When a (110)-oriented surface of MoNiSi (F-43m) (9.9 Å thick layer) is calculated with AM05 (remark: doubtful: it includes the strain energy of another functional's geometry), the surface energy is 2.13 J/m^2.
We ran r2SCAN on Ta6CN2 (P312) and found that its bulk modulus K is 296 GPa.
When Ni substituting for Rh (4-fold site) in MgRh6As4 (P-6m2) (1 in 18) is calculated with r2SCAN, the N(E) within ~0.4 eV of EF is 0.458 states/eV per atom.
We ran PBEsol on the point defect Ni_Co^{0} in CoNiSi4 (R-3m) (supercell size: 24 atoms) and found that its N(E) within ~0.4 eV of EF is 0.174 states/eV per atom.
We ran r2SCAN on the (110) surface of Li2PdGa (F-43m) (12.8 Å film) and found that its N(E) within ~0.2 eV of EF is 0.410 states/eV per atom.
We ran PBE on Li6NiCl8 (Fm-3m) and found that its highest spin magnetic moment among all atomic sites is 1.500 μ_B.
We ran RPBE on a (11-20)-oriented surface of ordered CdSe0.5Te0.5 (P3m1) (4.5 Å thick layer) and found that its E_vac − E_CBM is 3.44 eV.
We ran PBE on the point defect In_Ge (site 1 of 2) in YGe2NbO8 (I-4) (substituted fraction x = 1/4) and found that its calculated largest energy gap near the Fermi level is 2.997 eV and its calculated energy gap between occupied and unoccupied states is 0.000 eV.
When Zn2SiO4 (Pbam) is calculated with SevenNet-0 (machine-learned potential), the G_VRH is 53.33 GPa and the Young's modulus (Voigt–Reuss–Hill average) is 143.3 GPa.
We ran r2SCAN+SOC on a (100)-oriented surface of LaSH (P4/nmm) (4.1 Å thick layer) (remark: doubtful: it includes the strain energy of another functional's geometry) and found that its surface energy is 0.82 J/m^2.
We ran optB88-vdW on the point defect H_i^{0} in Ge3Si6C (Cm) (supercell size: 30 atoms) (remark: doubtful: the moment doesn't fit the electron count, so bands are partly filled on this k-mesh) and found that its net spin magnetisation per cell is 0.688 μ_B and its highest spin magnetic moment among all atomic sites is 0.187 μ_B.
We ran r2SCAN+D3(BJ) on a sheet of SnSTe (P3m1) (2 layers) and found that its cleavage energy Ecl is 0.34 J/m^2.
We ran PET-OMat-S (machine-learned potential) on Al3GaP3As (Amm2) and found that its average volume per atom is 21.5 Å³ per atom.
As measured, MgO (Fm-3m) has an ionisation energy of 6.7 eV (MIES). When a (0001)-oriented surface of h-MgO (P6_3/mmc) (8.5 Å thick layer) is calculated with HSE06, the ionization potential (IP) is 6.68 eV.
We ran HSE06 on ordered GeS0.5Se1.5 (C2) and found that its calculated largest energy gap near the Fermi level is 2.722 eV and its calculated energy gap between occupied and unoccupied states is 2.722 eV.
We ran PBEsol on a (010)-oriented surface of FeNiSi2 (Pmn2_1) (15.9 Å thick layer) (remark: doubtful) and found that its surface energy is 3.11 J/m^2.
When the (11-20) surface of Al4N3P (P3m1) (4.9 Å film) is calculated with PBEsol, the E_vac − E_CBM is 3.72 eV.
We ran HSE06 on a (010)-oriented surface of NaBS2 (P2_1/c) (8.2 Å thick layer) and found that its calculated E_gap is 3.26 eV.
We ran PBE+D3(BJ) on a sheet of ZrPCl (P3m1) (2 layers) (remark: doubtful) and found that its ionization potential (IP) is 5.12 eV.
We ran PBE on the point defect Cd_V in VAl3O6 (R3) (substituted fraction x = 1/4) and found that its net spin magnetisation per cell is 5 μ_B and its highest spin magnetic moment among all atomic sites is 1.228 μ_B.
Measurements on InSb (F-43m) find an ionisation energy of 4.9 eV. When the (10-10) surface of wurtzite InSb (P63mc) (15.9 Å film) is calculated with r2SCAN, the ionization potential (IP) is 4.70 eV.
When the (100) surface of orthorhombic ZnSiN2 (Pna21) (13.2 Å film) is calculated with PBE, the surface energy is 1.84 J/m^2.
We ran PBEsol on a (100)-oriented surface of PtCu2 (C2/m) (15.8 Å thick layer) and found that its workfunction is 5.02 eV.
We ran PBE on Ge substituting for Sn in Ba2SnO4 (I4/mmm) (1 in 5) and found that its substitution energy is 0.29 eV.